With r²SCAN, we obtain for SrAuIn₃ (space group I4mm) a mean Bader charge (Sr) of 1.43 e, a mean Bader charge (Au) of -1.23 e and a mean Bader charge (In) of -0.07 e.